First-principles data

At the r²SCAN+rVV10 level, a freestanding HfO₂ membrane with (001) faces and 6 cation layers, derived from the tetragonal P42/nmc polymorph (hkl for a 3.6 × 3.6 × 5.2 Å cell, adsorbate-free, in-plane cell optimized, areas quoted as cleaved) (remark: not checked against measurements) shows a ΔE_bulk of the parent phase relative to the m-phase (P21/c) of 127.8 meV per cation.